Calculated properties

compound; space group; method; CIE L*; a* value; CIELAB b*; C*
Zr6AlSn2; P-62m; r²SCAN; 73; 7; 1; 8
Ti₄Fe₃Co₂ intermetallic; P3̄m1; r²SCAN; 77; 0.00; -1; 1
Sr₄Se₃ (strontium selenide); R3̄m; r2SCAN+rVV10; 48; -12; 13; 18
La₄CoCu intermetallic; P2₁/m; r²SCAN; 83; -1; 3; 3
ScYPTe; R3m; r²SCAN; 64; 5; -1; 5
Mg₅PdIn₆ intermetallic; Immm; r²SCAN; 91; -3; -2; 3
Rh₅GaAl₂ intermetallic; Pbam; r²SCAN; 82; -1; 0.00; 1
RuIrSi2; Cm; r²SCAN; 71; 2; -6; 6
ordered Hf₀.₅Ti₀.₅N; P4/mmm; r²SCAN; 92; -5; 33; 33
Mn₂Te₃ (manganese telluride); P6₃/mcm; r²SCAN; 70; 3; 3; 4
Ca3Zn4Ge4; Immm; r²SCAN; 75; -2; -5; 6
Y₂NiP (yttrium nickel phosphide); Amm2; r²SCAN; 75; -2; 4; 4
Pd₇Cu₄Ga intermetallic; P3̄m1; r²SCAN; 82; 1; 6; 6
Zr₂Co₃Sn intermetallic; P6₃/mmc; r²SCAN; 80; -2; -1; 3
LaAg2GaAl; P4/nmm; r²SCAN; 80; -2; 8; 8
Pu₃PbH (plutonium lead hydride); Pm3̄m; r²SCAN; 77; 2; 7; 7
ordered Y₅Ge₁.₅Si₁.₅; P6̄2m; r²SCAN; 73; 3; -2; 3
LaNi₂P₂ (lanthanum nickel phosphide); I4/mmm; r²SCAN; 71; 9; -1; 9
ordered YIn₀.₅Ga₄.₅; P4/mmm; r²SCAN; 92; -1; 1; 2
Ag₂Au₅Al₂ intermetallic; C2/m; r²SCAN; 89; -2; 7; 8
IrLaSiN; P4/nmm; r²SCAN; 62; 2; -7; 7
CaYIr₂Ge₄ (calcium yttrium iridium germanide); Immm; r²SCAN; 72; 3; 1; 3
La₂NiPd₄Ga₃ intermetallic; P4̄m2; r²SCAN; 80; 3; 9; 10
BaAg3Ga2; C2/m; r²SCAN; 85; 1; 12; 12
SrMg3Al; P21/m; r²SCAN; 87; 0.00; -1; 1
Li₅MgAu₆ intermetallic; P2/m; r²SCAN; 93; -3; 2; 3
Au₄In intermetallic; P2₁/c; r²SCAN; 86; -1; 6; 6
YPd₆Cu intermetallic; P4/mmm; r²SCAN; 75; 5; -7; 9
AgCu₂O₄ (silver copper oxide); I4₁/a; r²SCAN; 72; -1; -12; 12
SrY5Zn6; Cmmm; r²SCAN; 76; 1; 0.00; 1
AlHf₄AsN₂; P6̄m2; r²SCAN; 77; 0.00; -4; 4
K₂Hg₂Br₅ (potassium mercury bromide); C2/m; r2SCAN+rVV10; 50; 36; 19; 41